Simulation summary

r2SCAN gives Co8Ge (R-3) a magnetization M of 1.65 Bohr magnetons per atom.

r2SCAN+rVV10 predicts that double perovskite Sr₂YRuO₆ has a magnetization M of 0.00 Bohr magnetons per atom.

r2SCAN+rVV10 gives the calcium iron germanide CaFeGe (P4/nmm) a magnetization M of 0.00 Bohr magnetons per atom.

r2SCAN gives ordered Sr₀.₂Ca₀.₈O (R3̄m) a magnetization M of 0.00 Bohr magnetons per atom.